| crystal | symmetry | method | HSE06 direct–fundamental gap difference including SOC [eV] | HSE06 band gap reduction due to spin-orbit coupling [eV] |
|---|---|---|---|---|
| AgBHg2S4 | Pmn2_1 | HSE06 with spin-orbit coupling | 0.00 | 0.01 |